| crystal | space group | system | theory | Cu-C distance (in the most stable configuration found) [Å] |
|---|---|---|---|---|
| RuAl | #221 | Cu_Ru-C_i pair, structure type: CsCl, supercell size: 108 sites | DFT (r2SCAN) | 4.70 |